a free-standing (001) film of 4 cation layers cut from tetragonal (P42/nmc) HfO2, indexed on a 3.6 × 3.6 × 5.2 Å cell, with 2 H2O taken up on each face per 25 Å² cell
functional: one-shot HSE06 on r²SCAN+rVV10 orbitals and geometries
remark: not checked against measurements; the film left that phase as it relaxed, and what it became depends on the search
surface excess energy per unit area relative to the parent crystal and gaseous H2O at 0 K, averaged over both sides: -0.182 J/m²
energy above the monoclinic bulk (space group P21/c), with H2O referenced to the free molecule at 0 K: 83.2 meV per cation

unsupported 5-cation-layer (111) slab cleaved from ferroelectric o-Hf0.5Zr0.5O2 (Pca21), c-axis polarization, alternating hafnium and zirconium planes, H2O uptake of 1 per 45 Å² per side
functional: r²SCAN+rVV10
remark: not checked against measurements; includes the effect of the field from its faces' net charge
surface excess energy per unit area relative to the parent crystal and gaseous H2O at 0 K, averaged over both sides: 1.055 J/m²
energy above the monoclinic bulk (space group P21/c), with H2O referenced to the free molecule at 0 K: 337.6 meV per cation

unsupported 8-cation-layer (011) slab cleaved from ferroelectric o-ZrO2 (Pca21), polar axis [001], (1×2) surface cell of 76 Å² with 1 × (OH⁻ adsorbed on the P+ surface, H⁺ on the P− surface)
functional: LDA on r²SCAN+rVV10 geometries
remark: not checked against measurements; includes the effect of the field from its faces' net charge
surface excess energy per unit area relative to the parent crystal and gaseous H2O at 0 K, averaged over both sides: 1.471 J/m²
energy above the monoclinic bulk (space group P21/c), with H2O referenced to the free molecule at 0 K: 474.4 meV per cation